Calculated properties

| Formula | Space group | Case | Functional | Result |
|---|---|---|---|---|
| sodium metagermanate (Na2GeO3) | Cmc2_1, #36 | p-type transport | r²SCAN + spin-orbit coupling | maximum PF/τ at 300 K 20 ×10¹⁰ W/(m K² s); maximum PF/τ at 600 K 22 ×10¹⁰ W/(m K² s); maximum PF/τ at 900 K 19 ×10¹⁰ W/(m K² s) |
| Ta2NiRuSn2 | I-42d, #122 | CB electrons | HSE06 + spin-orbit coupling | maximum PF/τ at 300 K 6.1 ×10¹⁰ W/(m K² s); maximum PF/τ at 600 K 17 ×10¹⁰ W/(m K² s); maximum PF/τ at 900 K 31 ×10¹⁰ W/(m K² s) |
| InGa2Sb3 | Cc, #9 | p-type transport | HSE06 + spin-orbit coupling | maximum PF/τ at 300 K 4.0 ×10¹⁰ W/(m K² s); maximum PF/τ at 600 K 12 ×10¹⁰ W/(m K² s); maximum PF/τ at 900 K 24 ×10¹⁰ W/(m K² s) |
| Sr2ScGaS5 | Cmc21 | electrons | HSE06 + spin-orbit coupling | highest power factor normalised by the relaxation time at 300 K with a Seebeck coefficient of magnitude no less than 100 microvolts per K 5.5 ×10¹⁰ W/(m K² s) |
| Sr2Ca2P2O | I4/mmm, #139 | CB electrons | r²SCAN + spin-orbit coupling | maximum PF/τ at 300 K 2.9 ×10¹⁰ W/(m K² s); maximum PF/τ at 600 K 7.7 ×10¹⁰ W/(m K² s); maximum PF/τ at 900 K 13 ×10¹⁰ W/(m K² s) |
| AgScHfS4 | Imma | holes | HSE06 + spin-orbit coupling | highest power factor normalised by the relaxation time at 300 K with a Seebeck coefficient of magnitude no less than 100 microvolts per K 8.6 ×10¹⁰ W/(m K² s) |
| α-bismuth orthoniobate | - | CB electrons | HSE06 + spin-orbit coupling | maximum PF/τ at 300 K 16 ×10¹⁰ W/(m K² s); maximum PF/τ at 600 K 27 ×10¹⁰ W/(m K² s); maximum PF/τ at 900 K 30 ×10¹⁰ W/(m K² s) |
| NaLa2(CO3)3F | P-6m2 | holes | r²SCAN + spin-orbit coupling | maximum PF/τ at 300 K 6.5 ×10¹⁰ W/(m K² s); maximum PF/τ at 600 K 12 ×10¹⁰ W/(m K² s); maximum PF/τ at 900 K 16 ×10¹⁰ W/(m K² s) |
| Sr2CaMoO6 | Pmmn, #59 | p-type transport | HSE06 + spin-orbit coupling | maximum PF/τ at 300 K 14 ×10¹⁰ W/(m K² s); maximum PF/τ at 600 K 36 ×10¹⁰ W/(m K² s); maximum PF/τ at 900 K 51 ×10¹⁰ W/(m K² s) |
| Cu2InGaS4 | I-4, #82 | p-type transport | HSE06 + spin-orbit coupling | maximum PF/τ at 300 K 19 ×10¹⁰ W/(m K² s); maximum PF/τ at 600 K 48 ×10¹⁰ W/(m K² s); maximum PF/τ at 900 K 75 ×10¹⁰ W/(m K² s) |
| YMgInS4 | Imma, #74 | CB electrons | r²SCAN + spin-orbit coupling | maximum PF/τ at 300 K 1.9 ×10¹⁰ W/(m K² s); maximum PF/τ at 600 K 5.1 ×10¹⁰ W/(m K² s); maximum PF/τ at 900 K 9.3 ×10¹⁰ W/(m K² s) |
| silicon dioxide (SiO2) | I-42d, #122 | CB electrons | HSE06 + spin-orbit coupling | maximum PF/τ at 300 K 3.1 ×10¹⁰ W/(m K² s); maximum PF/τ at 600 K 8.6 ×10¹⁰ W/(m K² s); maximum PF/τ at 900 K 16 ×10¹⁰ W/(m K² s) |